First-principles data

crystal; symmetry; case; method; remark; E_surf [J/m²]
L12 TiIr3; Pm-3m, cubic; (111) surface; r²SCAN; -; 2.7
ScMgTl; P6_3/mmc, hexagonal; (10-11) surface; r²SCAN; perhaps lowered by a distortion; 1.1
Zr3Cd; Pm-3m, cubic; (110) surface; r²SCAN; -; 1.8